Relaxed structures from a DFT study of the etch step (*Ge)GeCl3 + Cl(g) → *Ge• + GeCl4(g) (Cl• breaking the last Ge-Ge back bond) on Ge(111), with one H on each top Ge atom

They can include metastable forms and reference structures, such as a clean host or a free molecule. Learned potentials proposed many of the starting structures, and made any amorphous part.

A slab (Cl3Ge55H17), relaxed in r2SCAN+rVV10 with the first 27 atoms held:
75
Lattice="11.9997 0 0 -5.9999 10.3921 0 0 0 25" pbc="T T F"
H 0 0 6
H 4 0 6
H 8 0 6
H -2 3.464 6
H 2 3.464 6
H 6 3.464 6
H -4 6.928 6
H 0 6.928 6
H 4 6.928 6
Ge 0 0 7.541
Ge 4 0 7.541
Ge 8 0 7.541
Ge -2 3.464 7.541
Ge 2 3.464 7.541
Ge 6 3.464 7.541
Ge -4 6.928 7.541
Ge 0 6.928 7.541
Ge 4 6.928 7.541
Ge 0 2.309 8.358
Ge 4 2.309 8.358
Ge 8 2.309 8.358
Ge -2 5.773 8.358
Ge 2 5.773 8.358
Ge 6 5.773 8.358
Ge -4 9.237 8.358
Ge 0 9.237 8.358
Ge 4 9.237 8.358
Ge -0.001 2.309 10.795
Ge 4.002 2.307 10.789
Ge 8.005 2.309 10.795
Ge -1.998 5.769 10.795
Ge 2 5.77 10.799
Ge 6.004 5.771 10.799
Ge -3.998 9.236 10.789
Ge 0.001 9.236 10.789
Ge 4.002 9.238 10.799
Ge 2.003 1.152 11.596
Ge 6.003 1.152 11.596
Ge 10.003 1.153 11.623
Ge 0.003 4.616 11.622
Ge 4.004 4.614 11.615
Ge 8.004 4.616 11.622
Ge -1.997 8.08 11.596
Ge 2.001 8.081 11.614
Ge 6.005 8.081 11.615
Ge 2.008 1.149 14.025
Ge 6 1.149 14.025
Ge -1.996 8.085 14.025
Ge 10.005 1.151 14.066
Ge 0.004 4.615 14.065
Ge 4.005 4.578 14.064
Ge 8.006 4.614 14.066
Ge 1.971 8.098 14.063
Ge 6.036 8.097 14.064
Ge 0.017 0.014 14.845
Ge 7.993 0.015 14.844
Ge 1.995 3.441 14.845
Ge 6.018 3.44 14.845
Ge -1.993 3.459 14.849
Ge -3.972 6.923 14.845
Ge -0.018 6.925 14.844
Ge 4.004 6.925 14.752
Ge -1.995 10.389 14.817
H 0.067 0.032 16.38
H 7.948 0.032 16.379
H 2.005 3.39 16.379
H 6.012 3.387 16.38
H -1.991 3.458 16.389
H -3.929 6.954 16.379
H -0.055 6.956 16.379
H -1.992 10.387 16.357
Ge 4.008 6.923 17.192
Cl 2.286 5.934 18.045
Cl 5.726 5.925 18.043
Cl 4.012 8.908 18.045

A slab (Cl3Ge55H17), relaxed in r2SCAN+rVV10 with the first 27 atoms held:
75
Lattice="11.9997 0 0 -5.9999 10.3921 0 0 0 25" pbc="T T F"
H 0 0 6
H 4 0 6
H 8 0 6
H -2 3.464 6
H 2 3.464 6
H 6 3.464 6
H -4 6.928 6
H 0 6.928 6
H 4 6.928 6
Ge 0 0 7.541
Ge 4 0 7.541
Ge 8 0 7.541
Ge -2 3.464 7.541
Ge 2 3.464 7.541
Ge 6 3.464 7.541
Ge -4 6.928 7.541
Ge 0 6.928 7.541
Ge 4 6.928 7.541
Ge 0 2.309 8.358
Ge 4 2.309 8.358
Ge 8 2.309 8.358
Ge -2 5.773 8.358
Ge 2 5.773 8.358
Ge 6 5.773 8.358
Ge -4 9.237 8.358
Ge 0 9.237 8.358
Ge 4 9.237 8.358
Ge 0.002 2.308 10.791
Ge 4.002 2.308 10.793
Ge 8.001 2.307 10.791
Ge -1.998 5.772 10.791
Ge 2.003 5.772 10.799
Ge 6.001 5.772 10.799
Ge -3.998 9.236 10.793
Ge 0.002 9.236 10.793
Ge 4.002 9.235 10.799
Ge 2.004 1.152 11.605
Ge 6.003 1.152 11.605
Ge 10.003 1.154 11.606
Ge 0.002 4.616 11.605
Ge 4.003 4.615 11.623
Ge 8.005 4.616 11.606
Ge -1.997 8.081 11.605
Ge 2.003 8.081 11.622
Ge 6.004 8.081 11.623
Ge 2.006 1.15 14.039
Ge 6.002 1.15 14.039
Ge 10.004 1.154 14.041
Ge 0.001 4.614 14.04
Ge 8.008 4.613 14.04
Ge -1.996 8.083 14.04
Ge 4.005 4.581 14.075
Ge 1.975 8.096 14.075
Ge 6.034 8.096 14.075
Ge 0.005 0.018 14.843
Ge 8.005 0.019 14.843
Ge 1.986 3.449 14.842
Ge 6.027 3.448 14.843
Ge -1.993 3.459 14.829
Ge -3.974 6.912 14.843
Ge -0.015 6.913 14.843
Ge 4.005 6.924 14.777
Ge -1.995 10.389 14.831
H 0.011 0.051 16.379
H 8.004 0.051 16.379
H 1.961 3.428 16.378
H 6.056 3.426 16.379
H -1.991 3.458 16.369
H -3.941 6.897 16.379
H -0.043 6.898 16.379
H -1.992 10.388 16.371
Ge 4.008 6.923 17.236
Cl 4.01 4.944 18.101
Cl 2.292 7.911 18.102
Cl 5.721 7.915 18.102

A slab (Cl3Ge55H17), relaxed in r2SCAN+rVV10 with the first 27 atoms held:
75
Lattice="11.9997 0 0 -5.9999 10.3921 0 0 0 27.5" pbc="T T F"
H 0 0 6
H 4 0 6
H 8 0 6
H -2 3.464 6
H 2 3.464 6
H 6 3.464 6
H -4 6.928 6
H 0 6.928 6
H 4 6.928 6
Ge 0 0 7.541
Ge 4 0 7.541
Ge 8 0 7.541
Ge -2 3.464 7.541
Ge 2 3.464 7.541
Ge 6 3.464 7.541
Ge -4 6.928 7.541
Ge 0 6.928 7.541
Ge 4 6.928 7.541
Ge 0 2.309 8.358
Ge 4 2.309 8.358
Ge 8 2.309 8.358
Ge -2 5.773 8.358
Ge 2 5.773 8.358
Ge 6 5.773 8.358
Ge -4 9.237 8.358
Ge 0 9.237 8.358
Ge 4 9.237 8.358
Ge 0 2.31 10.795
Ge 4.002 2.308 10.789
Ge 8.005 2.309 10.795
Ge -1.998 5.769 10.794
Ge 2 5.771 10.799
Ge 6.005 5.771 10.799
Ge -3.997 9.237 10.789
Ge 0.002 9.236 10.789
Ge 4.002 9.238 10.799
Ge 2.004 1.153 11.596
Ge 6.003 1.153 11.595
Ge 10.003 1.153 11.622
Ge 0.003 4.616 11.621
Ge 4.004 4.615 11.614
Ge 8.005 4.616 11.622
Ge -1.996 8.081 11.595
Ge 2.002 8.082 11.615
Ge 6.006 8.081 11.615
Ge 2.009 1.15 14.026
Ge 6.001 1.149 14.025
Ge -1.995 8.085 14.025
Ge 10.005 1.151 14.065
Ge 0.006 4.615 14.065
Ge 4.006 4.579 14.064
Ge 8.007 4.614 14.065
Ge 1.972 8.099 14.063
Ge 6.037 8.098 14.064
Ge 0.018 0.015 14.845
Ge 7.994 0.015 14.844
Ge 1.996 3.441 14.844
Ge 6.019 3.44 14.844
Ge -1.992 3.459 14.848
Ge -3.971 6.924 14.844
Ge -0.017 6.925 14.844
Ge 4.005 6.925 14.751
Ge -1.994 10.388 14.817
H 0.068 0.033 16.38
H 7.95 0.032 16.379
H 2.006 3.391 16.379
H 6.013 3.387 16.379
H -1.989 3.459 16.388
H -3.927 6.954 16.379
H -0.055 6.955 16.378
H -1.991 10.387 16.357
Ge 4.009 6.924 17.19
Cl 2.288 5.937 18.046
Cl 5.726 5.926 18.042
Cl 4.015 8.91 18.044

A slab (Cl4Ge55H17), relaxed in r2SCAN+rVV10 with the first 27 atoms held:
76
Lattice="11.9997 0 0 -5.9999 10.3921 0 0 0 27.5" pbc="T T F"
H 0 0 6
H 4 0 6
H 8 0 6
H -2 3.464 6
H 2 3.464 6
H 6 3.464 6
H -4 6.928 6
H 0 6.928 6
H 4 6.928 6
Ge 0 0 7.541
Ge 4 0 7.541
Ge 8 0 7.541
Ge -2 3.464 7.541
Ge 2 3.464 7.541
Ge 6 3.464 7.541
Ge -4 6.928 7.541
Ge 0 6.928 7.541
Ge 4 6.928 7.541
Ge 0 2.309 8.358
Ge 4 2.309 8.358
Ge 8 2.309 8.358
Ge -2 5.773 8.358
Ge 2 5.773 8.358
Ge 6 5.773 8.358
Ge -4 9.237 8.358
Ge 0 9.237 8.358
Ge 4 9.237 8.358
Ge 0.011 2.311 10.794
Ge 3.992 2.312 10.789
Ge 8.012 2.287 10.763
Ge -2.001 5.764 10.787
Ge 1.998 5.771 10.798
Ge 6.007 5.765 10.794
Ge -4 9.232 10.804
Ge -0.014 9.223 10.8
Ge 4.023 9.215 10.81
Ge 2.001 1.149 11.631
Ge 6.001 1.164 11.569
Ge 10 1.153 11.593
Ge -0.004 4.622 11.634
Ge 3.998 4.623 11.624
Ge 7.999 4.599 11.59
Ge 1.997 8.087 11.625
Ge -2.023 8.067 11.659
Ge 6.025 8.061 11.686
Ge 6.026 1.199 13.975
Ge 10 1.188 14.011
Ge 8.012 4.768 13.988
Ge 2.012 1.143 14.07
Ge -0.002 4.613 14.077
Ge 4.005 4.588 14.072
Ge -1.99 8.093 14.115
Ge 1.973 8.118 14.07
Ge 6.026 8.103 14.167
Ge 7.993 0.06 14.816
Ge 6.067 3.514 14.802
Ge 9.933 3.512 14.793
Ge 3.977 6.929 14.796
Ge -0.031 0.068 14.876
Ge 4.052 0.06 14.852
Ge 1.991 3.448 14.857
Ge -0.006 6.928 14.872
Ge -3.981 7.207 15.299
H 6.068 3.432 16.336
H 9.934 3.477 16.334
H 7.949 0.094 16.35
H -0.12 0.225 16.392
H 4.199 0.192 16.369
H 2.003 3.416 16.391
H 8.053 6.153 16.41
H -0.019 6.949 16.405
Cl -3.951 8.831 16.958
Ge 3.948 6.923 17.237
Cl 5.627 5.894 18.106
Cl 2.203 5.958 18.065
Cl 3.96 8.917 18.052
